Computed values

We ran r²SCAN on monoclinic Al₂GaInP₂Sb₂ (space group P2, #3) (biaxial ε_∥ = +2.4%, (001) plane) and found that its strain energy E_s is 8.896 meV atom⁻¹ and its average in-plane normal stress (+ tensile, − compressive) is 2.234 GPa.
We ran GGA-PBEsol on InAlO3 (space group R3m) (+1.5% uniaxial strain along [11-20]) and found that its strain energy E_s is 1.446 meV atom⁻¹ and its uniaxial stress (tension positive) is 2.934 GPa.
We ran PET-OMat-S (machine-learned potential) on monoclinic niobium diarsenide (NbAs₂) (space group C2/m, #12) (biaxial ε_∥ = +3%, (100) plane) and found that its strain energy E_s is 20.27 meV atom⁻¹ and its average in-plane normal stress (+ tensile, − compressive) is 5.497 GPa.
When half-Heusler IrSbZr (biaxial ε_∥ = -2.4%, (001) plane) is calculated with PET-OMat-S+D3(BJ) (machine-learned potential), the strain energy E_s is 19.93 meV atom⁻¹ and the average in-plane normal stress (+ tensile, − compressive) is -6.660 GPa.
We ran GGA-PBEsol on Ga5N2As2Sb (space group R3m) (+2% biaxial strain in the (0001) plane, other dimensions held) and found that its strain energy E_s is 8.015 meV atom⁻¹ and its average in-plane normal stress (+ tensile, − compressive) is 3.271 GPa.
We ran GGA-PBEsol on monoclinic B₃InN₄ (space group Cm, #8) (biaxial ε_∥ = +1%, (001) plane) and found that its strain energy E_s is 2.604 meV atom⁻¹ and its average in-plane normal stress (+ tensile, − compressive) is 5.103 GPa.
When InGaN2 (space group R-3m) (+1.6% biaxial strain in the (10-10) plane, other dimensions held) is calculated with r²SCAN, the strain energy E_s is 8.082 meV atom⁻¹ and the average in-plane normal stress (+ tensile, − compressive) is 7.249 GPa.
When MgGa2Se2Te2 (space group C2) (-1% biaxial strain in the (100) plane) is calculated with GGA-PBEsol, the strain energy E_s is 0.902 meV atom⁻¹ and the average in-plane normal stress (+ tensile, − compressive) is -0.522 GPa.
When monoclinic Mg₂O₃Zn (space group Cc, #9) (biaxial ε_∥ = -2.4%, (001) plane) is calculated with PET-OMat-S (machine-learned potential), the strain energy E_s is 10.92 meV atom⁻¹ and the average in-plane normal stress (+ tensile, − compressive) is -6.082 GPa.
We ran PET-OMAD-S (machine-learned potential) on hexagonal beta-CCuNS (+1.8% shear deformation between [0001] and [1-100]) and found that its strain energy E_s is 0.136 meV atom⁻¹ and its shear component of the stress tensor is 0.154 GPa.
We ran GFN1-xTB (tight binding) on trigonal AsGa₂P (space group P3m1, #156) (+3.38% shear deformation between [11-20] and [1-100]) and found that its strain energy E_s is 2.861 meV atom⁻¹ and its shear component of the stress tensor is 1.185 GPa.
We ran MS-PBEl on Ga3NP2 (space group Imm2) (+1.6% biaxial strain in the (001) plane) and found that its strain energy E_s is 4.118 meV atom⁻¹ and its average in-plane normal stress (+ tensile, − compressive) is 2.221 GPa.
We ran LDA on rhombohedral AlInN₂ (space group R-3m, #166) (biaxial ε_∥ = +1.6%, (11-20) plane) and found that its strain energy E_s is 7.893 meV atom⁻¹ and its average in-plane normal stress (+ tensile, − compressive) is 7.436 GPa.
We ran r²SCAN on tetragonal BaBi₄Cs₄Sr₃ (space group I-42m, #121) (biaxial ε_∥ = +0.8%, (001) plane) and found that its strain energy E_s is 0.437 meV atom⁻¹ and its average in-plane normal stress (+ tensile, − compressive) is 0.167 GPa.
When MgBe5S2Te4 (space group P3m1) (-3% uniaxial strain along [0001]) is calculated with CHGNet 0.3.0+D3(BJ) (machine-learned potential), the strain energy E_s is 4.697 meV atom⁻¹ and the uniaxial stress (tension positive) is -2.452 GPa.
We ran optB88-vdW on trigonal Ga₅InP₅Sb (space group P3m1, #156) (biaxial ε_∥ = -1.2%, (0001) plane) and found that its strain energy E_s is 3.168 meV atom⁻¹ and its average in-plane normal stress (+ tensile, − compressive) is -1.848 GPa.